First-principles data

* the gas-phase reaction CH3C(CH2)NH2 → CH3C(CH2)NH + H: RPBE//PBE0-D3(BJ) reaction enthalpy Δ_rH at T = 298 K 344.4 kJ/mol
* the gas-phase reaction CH3CH2CH2CH3 → CH3CH2CH2 + CH3: ωB97M-V//PBE0-D3(BJ) in PySCF (remark: not checked against measurements) reaction enthalpy Δ_rH at T = 298 K 375.1 kJ/mol
* gas-phase reaction TiCp2Me2 + NH3 → TiCpMe2(NH2) + CpH: PBE0-D3(BJ) (remark: not checked against measurements) reaction enthalpy ΔH_r at T = 298 K 69.9 kJ/mol, reaction entropy ΔS_r (298 K, 1 bar) 58 J/(mol K)
* formation of SiCl3 and CHF3 from SiHCl3 and CF3 via gas-phase abstraction: PW6B95-D3(BJ)//ωB97X-D3(BJ) enthalpy change of the reaction at 298 K -59.6 kJ/mol
* the gas-phase reaction MoOCl4 + H2 → Mo(O)HCl3 + HCl: CCSD(T)//PBE0-D3(BJ) (remark: not checked against measurements) reaction enthalpy ΔH_r at T = 298 K 37.0 kJ/mol
* gas-phase abstraction Rh(Me-amd)(CO)2 + H → Rh(CH3NC(CH3)NCH2)(CO)2 + H2, Me-amd: N,N'-dimethylacetamidinate: PW6B95-D3(BJ)//ωB97X-D3(BJ) (remark: the same calculation in ωB97M-V missed its lab check on transition metals' reaction enthalpies) enthalpy change of the reaction at 298 K -81.7 kJ/mol
* the gas-phase reaction MoH2Cp2 + Si(OSiH3)3 → MoHCp2 + SiH(OSiH3)3, second reactant: a molecular model of an E′ centre, which is a threefold Si with an unpaired electron; surface modeled: silica: PBE0-D3(BJ)//ωB97X-D3(BJ) (remark: not checked against measurements) enthalpy change of the reaction at 298 K -120.1 kJ/mol
* gas-phase reaction AlH3 → AlH2 + H: ωB97M(2)//PBE0-D3(BJ) (remark: not checked against measurements) reaction enthalpy Δ_rH at T = 298 K 356.1 kJ/mol